Computed values

We ran r²SCAN with half a core hole on the mean spectrum of 32 random O atoms in amorphous InGaZnO4 of low density (5.24 g/cm³) (defect-free, 1 eV broadening, energy scale calibrated to ZnO's measured peak) (remark: not checked against measurements; a learned potential made the glass) and found that its maximum cross section σ<sub>max</sub> of the sole O K-edge absorption peak is 0.99 Mb.